| Compound | Space group | Case | Theory | Result |
|---|---|---|---|---|
| ZrAl2N | Cmmm | - | r2SCAN meta-GGA | density of states within about 0.2 eV of the Fermi level 0.470 states/eV per atom; shear modulus (Hill average) 72.49 GPa; Young's modulus (Hill average) 187.4 GPa; Poisson's ratio (Hill average) 0.293; longitudinal speed of sound in a polycrystal 7.218 km/s; transverse speed of sound in a polycrystal 3.907 km/s |
| PbHgSTe | R3m | at 0.5 GPa | r2SCAN meta-GGA | density of states within about 0.2 eV of the Fermi level 0.222 states/eV per atom |
| monoclinic Al5 Pt3 | #12 | - | r2SCAN meta-GGA | density of states within about 0.2 eV of the Fermi level 0.261 states/eV per atom |
| rhombohedral Ag1 Ba1 Ga1 Mg1 | #160 | pressure: 1.5 GPa | GGA-PBEsol | density of states within about 0.2 eV of the Fermi level 0.624 states/eV per atom; mean Fermi velocity 3.477 10⁵ m/s |
| tetragonal Co2 Fe4 Ge1 Si1 | #115 | - | optPBE-vdW | density of states within about 0.2 eV of the Fermi level 0.423 states/eV per atom; spin polarisation near the Fermi level 43.35 %; largest spin moment on one atom 2.649 μB |
| tetragonal Ga2 Ti1 Zn1 | #123 | - | optB88-vdW | density of states within about 0.2 eV of the Fermi level 0.298 states/eV per atom; mean Fermi velocity 6.583 10⁵ m/s |
| tetragonal Cd1 Mg1 S1 Te1 | #119 | pressure: 2 GPa | PBEsol+D3(BJ) | density of states within about 0.2 eV of the Fermi level 0.115 states/eV per atom |
| cubic Ag1 Ni2 Sn1 | #216 | - | LDA (VWN) | density of states within about 0.2 eV of the Fermi level 0.601 states/eV per atom; mean Fermi velocity 5.870 10⁵ m/s |
| tetragonal Mg1 Zn1 Zr1 | #129 | - | GGA-PBEsol | density of states within about 0.2 eV of the Fermi level 0.560 states/eV per atom |
| monoclinic Bi1 Se3 Te1 | #11 | pressure: 1 GPa | r2SCAN meta-GGA | density of states within about 0.2 eV of the Fermi level 0.316 states/eV per atom |
| tetragonal O1 Sn2 Zr2 | #123 | - | HSE06 hybrid DFT | density of states within about 0.2 eV of the Fermi level 0.531 states/eV per atom |
| Au4MnTe4 | I-42m | - | PBEsol+SOC | density of states within about 0.2 eV of the Fermi level 0.439 states/eV per atom; largest spin moment on one atom 3.966 μB; largest orbital moment on one atom, in size 0.019 μB |
| rhombohedral As1 Lu1 Sb1 Y1 | #160 | using the LaYAsSb cell parameters | r2SCAN meta-GGA | density of states within about 0.2 eV of the Fermi level 0.089 states/eV per atom; shear modulus (Hill average) 37.08 GPa; Young's modulus (Hill average) 86.48 GPa; elastic constant C11 90.23 GPa; elastic constant C12 18.67 GPa; elastic constant C13 19.41 GPa |
| Zr2Co3Ni | R-3m | - | GGA-PBEsol | density of states within about 0.2 eV of the Fermi level 1.236 states/eV per atom |
| orthorhombic Ge1 Na4 Si3 | #25 | (010) in-plane biaxial strain of -1% | r2SCAN-L | density of states within about 0.2 eV of the Fermi level 0.265 states/eV per atom |
| orthorhombic Al3 Co1 Cu1 Pt1 | #25 | - | GGA-PBEsol | density of states within about 0.2 eV of the Fermi level 0.896 states/eV per atom; spin polarisation near the Fermi level -60.77 %; largest spin moment on one atom 1.364 μB |